first-formed intermediate in the aqueous reaction of HF$_{2}$⁻ with the InAs model cluster In(OH)$_{2}$(H$_{2}$O)-AsH$_{2}$ that breaks the indium–arsenic bond, 3 further explicit waters, etchant at 1 mol/L, a path on which the metal first binds the new group; at this point: with the bond whole and a new group other than water on the metal | B3LYP-D4/C-PCM | ∠(new ligand–central atom–leaving group) 105 degrees
second intermediate along the pathway by which HCl breaks the Al–Sb bond of Al(OH)$_{2}$(H$_{2}$O)-SbH$_{2}$ (a cluster representing AlSb) in water, 3 further explicit waters, etchant at 1 mol/L, its parts already together, a path on which the metal first binds the new group; at this point: with the bond broken and a new group other than water on the metal | B3LYP-D4/C-PCM | ∠(new ligand–central atom–leaving group) 120 degrees